HSE06 run on single oxygen vacancy with an added NH unit near the amorphous SiO2/amorphous InGaZnO4 heterointerface, z = 2.2 Å into amorphous InGaZnO4, with z = 0 at interface 1 (remark: one site in one model; a metastable level; the glass itself may hold the carrier; the passivant doesn't stay bonded at the defect; the defect moves or rebonds away from this site; includes a wider rearrangement of the stack; an unsure charge correction; this method missed its lab check) finished: ε(+5/+4) − E_VBM, a-InGaZnO4 = 1.74 eV, ε(+4/+3) − E_VBM, a-InGaZnO4 = 2.05 eV